Calculated properties

## hexagonal La2O2S (space group P-3m1), (11-20) surface, 10.2 Å film
PBE+D3 results
ionization potential (IP): 4.0 eV

## (112̄0)-oriented ordered CdSe₀.₅Te₀.₅ surface (space group P3m1, No. 156), 6.6 Å slab
HSEsol results
ionization potential (IP): 6.2 eV

## (112̄0)-oriented Al1 Ga1 N3 Sc1 surface (space group P3m1, No. 156), 7.6 Å slab
GGA-PBE results
ionization potential (IP): 4.1 eV

## (112̄0)-oriented ordered In₀.₆Ga₀.₄P₀.₄As₀.₆ surface (space group R3m, No. 160), 8.2 Å slab
GGA-PBEsol results
ionization potential (IP): 5.1 eV